Computed values

bare GaAs (110) substrate, surface Ga atom (bonded to 3 As, and to Cl of the adsorbate; 0.2 Å below the adsorbate-free surface's top heavy atom) beside reacted Cl2 (split into Cl (on As) and Cl (on Ga)), adsorption density 0.74 nm⁻²
functional: r2SCAN on r2SCAN+rVV10 geometries
remark: other products may be lower
Bader charge of Ga (ground state): 0.94 e
Bader charge of Ga (with the core hole, counting its charge): 0.94 e

niobium diboride (space group P6/mmm), Ga$_{Nb}$
functional: r²SCAN
Bader charge of Ga: 1.18 e
magnetic moment of Ga: 0 μB
relaxation volume: -0.3 Å³
shortest Ga-B distance: 2.44 Å
shortest Ga-Nb distance: 3.10 Å